Computed values

LiSbO3 (R-3c), (11-20) surface, 10.4 Å film | HISS | theoretical Eg (direct) 3.725 eV
CaMg2Cu4 (I4/mmm) | PBEsol (remark: without LO-TO splitting) | ω_max(Γ) 418 cm^-1
Ga2AlN3 (P-4m2), neutral N vacancy (site 1 of 3), 48-atom cell, from the pure elements | PBEsol (remark: doubtful) | defect formation enthalpy ΔHf 3.76 eV
Ni4Cu4Zn (I4/mmm) | SOGGA | density of states within about 0.4 eV of the Fermi energy 0.990 states/eV per atom
MgSc2Co (No. 123) | WC | density of states within about 0.2 eV of the Fermi energy 0.720 states/eV per atom | spin polarisation of the electronic states near the Fermi level 1.29 % | maximum site-projected spin moment 0.586 Bohr magnetons
CoPd5 (No. 65) | HSE03 | magnetization M 0.67 μB/atom
tetragonal VIr | HSE06 | density of states within about 0.4 eV of the Fermi energy 0.779 states/eV per atom
Nb3Co2RuSi3 (No. 38) | PBEsol | magnetization M 0.08 μB/atom
Y2Te3 (diyttrium tritelluride) (No. 70), (100) surface, slab thickness = 8.6 Å | AM05 (remark: doubtful: it includes the strain energy of another functional's geometry) | specific surface energy 0.68 J/m^2
AgRh5Se8 (No. 216), Te_{Se} (next to 4 Rh), dopant: Te, 3.12% | LAK | density of states within about 0.4 eV of the Fermi energy 0.495 states/eV per atom
W2S3Se (No. 7), 2D form, 2-layer | revTPSS (remark: doubtful) | IP 4.88 eV
MgLaAgSi2 (100) (No. 119), slab thickness = 8.5 Å | r²SCAN+SOC | density of states within about 0.2 eV of the Fermi energy 0.554 states/eV per atom
HfAu5 (100) (No. 12), slab thickness = 17.6 Å | BLYP | work function 4.67 eV
BaPt4In6 (I-42m), (001) surface, 14.9 Å film | HSE06 | density of states within about 0.2 eV of the Fermi energy 0.410 states/eV per atom
PbMn2O6 (P-31m), (11-20) surface, 4.9 Å film | LDA (remark: not the ground state) | work function 6.02 eV
RhNi (100) (No. 141), slab thickness = 3.6 Å | HSEsol | density of states within about 0.2 eV of the Fermi energy 0.308 states/eV per atom | spin polarisation of the electronic states near the Fermi level -7.09 % | maximum site-projected spin moment 1.276 Bohr magnetons
Hg2ZnSeTe2 (010) (No. 8), slab thickness = 6.6 Å | PBEsol | specific surface energy 0.24 J/m^2
Zr3Ti2Zn (110) (No. 123), slab thickness = 6.4 Å | r²SCAN | specific surface energy 1.63 J/m^2
CuHgO2 (010) (No. 12), slab thickness = 4.5 Å | r²SCAN | specific surface energy 1.39 J/m^2
Sn2ZnO3 (Pmn21), sheet, 1 layer | HLE16 | conduction band minimum below the vacuum level 3.23 eV
RbMgBi (No. 129), V_{Mg}⁰, supercell of 24 atoms | BLYP | M_tot per cell 0.005 Bohr magnetons | maximum site-projected spin moment 0.001 Bohr magnetons
AgNi5Te8 (No. 119), V_{Ni}⁰ (6-fold site), 28-atom simulation cell, with respect to the elemental phases | HSE06 (remark: doubtful: it includes the strain energy of another functional's geometry) | defect formation enthalpy ΔHf 1.69 eV
Ag3InGa3 (0001) (No. 194), slab thickness = 7.1 Å | r²SCAN (remark: doubtful) | density of states within about 0.2 eV of the Fermi energy 0.411 states/eV per atom
BiSO3F (010) (No. 11), slab thickness = 3.5 Å | HSE12+SOC (remark: doubtful: it includes the strain energy of another functional's geometry) | specific surface energy 0.29 J/m^2